Q: What does r2SCAN+rVV10 give for a neutral Ga atom on Si's site in H-saturated Si(001)-(2×1) with in-plane strain ε_xx = ε_yy = −3.0% (cell area 2.22 nm²)?
A: The mean length of the Ga atom's bonds to the host (in the top atomic layer) is 2.45 Å, the mean length of the Ga atom's bonds to the host (in the second atomic layer) is 2.39 Å, the mean length of the Ga atom's bonds to the host (in the third atomic layer (between the dimer rows)) is 2.38 Å, the mean length of the Ga atom's bonds to the host (in the third atomic layer (under a dimer row)) is 2.37 Å, the mean length of the Ga atom's bonds to the host (in the fourth atomic layer (between the dimer rows)) is 2.38 Å and the mean length of the Ga atom's bonds to the host (in the fourth atomic layer (under a dimer row)) is 2.34 Å.